Simulation summary

## Zn2PBr (R3m, rhombohedral)
PET-MAD-S 1.6+D3(BJ) (machine-learned potential) results
remark: without LO-TO splitting
highest phonon wavenumber at q = 0 (without LO–TO splitting): 373 cm^-1

## HfGe3 (I4/mmm)
MACE-MPA-0 (machine-learned potential) results
average volume per atom: 18.6 Å³ per atom

## MoNbCN (R3m)
r2SCAN results
average volume per atom: 10.8 Å³ per atom

## WMoS2Te2 (P3m1, trigonal)
PET-OMat-S+D3(BJ) (machine-learned potential) results
remark: without LO-TO splitting
highest phonon wavenumber at q = 0 (without LO–TO splitting): 426 cm^-1